hexagonal CuNbMo2Se6 (P6_3/mcm) was studied in r²SCAN+rVV10, where its heat of formation equals -0.7 eV atom⁻¹.